First-principles data

crystal	symmetry	case	method	remark	result
WC	P-6m2, no. 187	Cu randomly substituted for W, c = 11.8/100 per lattice site, or 24% relative to W sites only	DFT-PBEsol	-	density 13.7 g/cm³; (V − V_perfect)/V_perfect at equal number of lattice sites (uncertainty ≥ 0.5 pp) -1.1 %
orthorhombic GeSe	-	Ba atom occupying a Ge lattice site	r2SCAN+rVV10	-	Q_Bader(Ba), q = 0 1.37 e
[Co(C2H3N3)(H2O)5]^3+ + C2H3N3 <=> [Co(C2H3N3)2(H2O)4]^3+ + H2O (aqueous)	-	ligand, in any protonation state: 1,2,4-triazole	ωB97M-V/SMD//B3LYP-D4 with 12 explicit outer waters	this method missed its lab check; the method's mean absolute error on like measurements is 2.5 log units	lg K for complex formation at 25 °C 6.1; standard reaction Gibbs energy at 25 °C -34.6 kJ mol⁻¹
BiSbTe3	P2/m	Br on Te's site, an ordered alloy, on the 1e site with 2 Sb + 4 Bi neighbours at a mean 3.23 Å, with the pure elements as reservoirs	rev-vdW-DF2 with HSE06 band edges	an unsure finite-size correction; not checked against measurements	ΔHf (EF = E_VBM + Eg/2) -0.49 eV; equilibrium charge state for a mid-gap Fermi level 1 e
amorphous mixed oxide of indium, gallium and zinc in the atomic proportions 2:1:2	-	O atom (bonded to 3 In and 1 Zn; 2.91 Å from the defect) at interstitial H (charge +1; as a hydroxyl; nearest metals In at 2.6 Å, Zn at 2.7 Å, In at 2.7 Å, Ga at 2.7 Å and In at 3.0 Å)	DFT-r2SCAN	not checked against measurements; a learned potential made the glass; without the cell's charged background, about 0.2 eV higher per unit of positive charge; with the core hole its sign may differ	O 1s binding energy shift in the initial-state approximation, relative to the O mean in the pristine film -0.14 eV; change in the atom's initial-state O 1s binding energy on introducing the defect 0.01 eV
Al8SbAs7	F-43m, no. 216	Ba atom occupying an Al lattice site, ordered alloy, 16e site, CN = 4 (As), mean bond 2.48 Å	r2SCAN with HSE06 band edges	this method missed its lab check on levels	ZPL energy for electron capture by the 0 charge state 0.84 eV; structural relaxation energy after a defect of charge 0 captures an electron 0.24 eV; mean phonon energy ħω for electron capture at q = 0 27 meV; classical barrier for nonradiative electron capture in the 0 charge state 0.37 eV; emission linewidth at room temperature for electron capture by the 0 charge state 0.27 eV
Si(110) covered with hydrogen except at the reacting site	-	band of the bend of SiH bonded to Ge and two Si (mixed with the bend of SiH bonded to three Si; 2 modes per cell) beside the reacting site before the step SiH2Cl2(g) → SiH2Cl* + Cl* (at two bonded surface atoms (bare Si and bare Ge)), 1.3 nm² supercell	r2SCAN+rVV10	-	intensity-weighted mean harmonic frequency 615 1/cm; ν̃_harm with H replaced by ²H 455 1/cm
amorphous mixed oxide of indium, gallium and zinc in the atomic proportions 4:1:1	-	O atom (bonded to 4 In; 2.88 Å from the defect) at an O vacancy holding one H (charge -1; as H on metal; the missing O was bonded to 3 In; nearest metals In at 2.0 Å, In at 2.1 Å, In at 2.3 Å, In at 3.1 Å and In at 3.3 Å)	LAK on r2SCAN geometries	such values missed their lab check; a learned potential made the glass; metals trap two of the electrons, and in HSE06 such forms are almost never as stable as charge +1; includes a lasting rearrangement of the glass	¹⁷O NMR quadrupolar coupling parameter C_Q 1.61 MHz
silanol-terminated α-quartz SiO2(0001) slab (geminal SiOH: 9.7 nm⁻²)	-	surface Si atom (bonded to 3 O, and to S of the adsorbate; 1.0 Å below the adsorbate-free surface's top heavy atom) beside reacted atomic S (turned into HOS (with OH from the slab, on Si)), adsorbed at an areal density of 0.70/nm²	PBEsol ΔSCF on r2SCAN+rVV10 geometries	its lab check passed, but had no case like this; other products may be lower	binding energy Eb of the silicon 2p3/2 level with respect to the vacuum level of the surface without adsorbates (calibrated to one measured line) 108.02 eV; Si 2p3/2 BE shift from the substrate signal -0.41 eV
Ga2O3 in the amorphous state	-	O atom (bonded to 3 Ga at 1.85 to 1.92 Å) (the lower in coupling of 2 such), defect-free quenched configuration #6	LAK on r2SCAN geometries	such values missed their lab check; a learned potential made the glass	¹⁷O NMR quadrupolar coupling parameter C_Q 5.11 MHz
monoclinic HfO2(001) after amination, with bridge-bonded NH2 at 3.8 nm⁻² and bridge-bonded OH at 3.8 nm⁻²	-	surface Hf atom (bonded to 5 O and N, and to F of the adsorbate; 1.3 Å below the adsorbate-free surface's top heavy atom) beside reacted NF3 (split into F2N (on N) and F (on Hf)), adsorbed at an areal density of 0.95/nm²	PBEsol ΔSCF on r2SCAN+rVV10 geometries	its lab check passed, but had no case like this; the surface is metastable, as it has a lower form; its calibration, in a metal, may not carry over; other products may be lower; less sure for a transition metal in a compound	binding energy Eb of the hafnium 4f7/2 level with respect to the vacuum level of the surface without adsorbates (calibrated to one measured line) 20.53 eV
surface reaction Mo(CH2CHCHCH2)3(ads) + O(ads) → Mo(CH2CHCHCH2)2(CH2CHCCH2)(ads) + OH(ads) on Mo(110)	-	-	harmonic transition-state theory on r2SCAN+rVV10//rev-vdW-DF2	the same calculation in rev-vdW-DF2 missed its lab check on barriers; the barrier may be far too high, as the path may not begin at the reactant's lowest pose	lg(kf/s⁻¹) at 200 °C, site-normalised, unit coverages -12.6; lg(kf/s⁻¹) at 300 °C, site-normalised, unit coverages -8.1; lg(kf/s⁻¹) at 400 °C, site-normalised, unit coverages -5.0; common logarithm of the rate constant of the back reaction in s⁻¹ per site, at 300 °C and unit coverages -1.0
bare IrO2(110) surface	-	etch step *OH + *OH → *O + H2O(g) (H2O forming from OH and a neighbouring OH; once the site has reacted with 2 HBr), surface unit cell of 1.20 nm²	transition-state theory on RPBE//r2SCAN+rVV10	not checked against measurements; the initial surface may have a lower form; the products lie above the transition state	base-10 logarithm of the rate constant over the barrier, in s⁻¹, at 25 °C -23.2; base-10 logarithm of the rate constant over the barrier, in s⁻¹, at 250 °C -7.2; base-10 logarithm of the rate constant over the barrier, in s⁻¹, at 600 °C 1.4
baddeleyite (ZrO2)	-	complex formed by a C atom occupying an O lattice site and a C atom occupying an O lattice site, charge -1, spin 1/2, on the O site with 4 Zr at a mean 2.21 Å and the O site with 3 Zr at a mean 2.09 Å, about C1 symmetry, nucleus: O with 3 Zr at 2.03 to 2.16 Å, 2.99 Å from the atom with the most spin	DFT-HSE06	this charge is never the stable one	smallest-magnitude principal value of the ¹⁷O hyperfine tensor -1.11 MHz; oxygen-17 hyperfine interaction tensor eigenvalue with the middle absolute value -1.26 MHz; ¹⁷O principal hyperfine coupling constant (largest in magnitude) -11.1 MHz; core contribution to the ¹⁷O Fermi contact term 2.43 MHz
clean Co(0001)	-	ordered monolayer of the phosphonic acid C12H24F3O3P (R-PO(OH)2 → RPO3H* + ½ H2, R = 12,12,12-trifluorododecyl), 4.76 molecules/nm², 1 per cell	rev-vdW-DF2	not checked against measurements; uncertain by about 0.2 μB	spin moment change Δms of the FM slab on coating 0.1 μB per molecule
amorphous In-Ga-Zn oxide (In:Ga:Zn = 1:1:4)	-	O atom (neighbours Ga at 1.87 Å (which has 5 O), Zn at 2.02 Å (4 O), Ga at 2.10 Å (5 O), In at 2.25 Å (5 O)), defect-free, quenched sample 6, 1 eV broadening, energy scale calibrated to ZnO's measured peak	r2SCAN with a full core hole	such values missed their lab check; a learned potential made the glass	O K-edge absorption onset at a cross section of 0.25 Mb 532.17 eV; O K-edge XAS centroid (528–548 eV) 539.01 eV; O K-edge XAS peak position (1st of 2 peaks) 534.2 eV; energy of the 2nd of 2 peaks in the O K-edge XANES 539.5 eV